First-principles data

Task: estimate the optB86b-vdW result for orthorhombic W2SeSI2 [Imm2].
Answer: density 8.62 g/cm³ and energy above competing phases 56 meV/atom

Task: estimate the DFT-PBE result for orthorhombic PtPdFe [Imm2].
Answer: density 13.60 g/cm³, energy above competing phases 13 meV/atom, cohesive energy 4.88 eV/atom and states at Fermi level 0.70 per eV per atom

Task: estimate the DFT (r2SCAN) result for orthorhombic TcCo3Bi4O12 [Pmm2].
Answer: density 8.00 g/cm³, energy above competing phases 121 meV/atom and cohesive energy 4.44 eV/atom

Experimentally, Na3VO4 (cubic) has a density of 2.722 g/cm³.
Q: What does DFT (r2SCAN) give for orthorhombic sodium orthovanadate (Na3VO4) [Pmn21]?
A: The density is 2.60 g/cm³ and the cohesive energy is 4.75 eV/atom.

Q: What does r2SCAN+U give for trigonal Ni2LaO6 [P-31m]?
A: The density is 5.49 g/cm³, the energy above competing phases is 186 meV/atom and the states at Fermi level is 0.71 per eV per atom.

Task: estimate the r2SCAN+rVV10 result for trigonal NbRhBa2Se6 [P-3m1].
Answer: density 6.08 g/cm³ and cohesive energy 4.73 eV/atom

In the lab, Ag3P11 (Cm) shows a density of 3.88 g/cm³ (monoclinic, X-ray density, X-ray diffraction).
Task: estimate the DFT-PBE result for monoclinic Ag3P11 [Cm].
Answer: density 3.77 g/cm³, energy above competing phases -6 meV/atom and cohesive energy 3.33 eV/atom

Q: What does r2SCAN+rVV10 give for cubic TlAsTe2 [Fd-3m]?
A: The density is 7.45 g/cm³, the energy above competing phases is 36 meV/atom and the cohesive energy is 2.71 eV/atom.